[HSE06] monoclinic HfO2 [P21/c], Au substituting for Hf, charge +2, spin 1/2, about C1 symmetry, nucleus: O with 1 Au at 2.07 Å and 3 Hf at 2.23 to 2.54 Å, 2.55 Å from the atom with the most spin: ¹⁷O A-tensor eigenvalue of smallest magnitude = -1.71 MHz, oxygen-17 hyperfine interaction tensor eigenvalue with the middle absolute value = -2.80 MHz, ¹⁷O principal hyperfine coupling constant (largest in magnitude) = -30.7 MHz, core-polarisation term of the isotropic ¹⁷O HFCC = 8.19 MHz
[rev-vdW-DF2] dissociation of adsorbed HCl into adsorbed Cl and H on Mo(321) (remark: not checked against measurements): ΔEr (each adsorbed species calculated separately) = -2.77 eV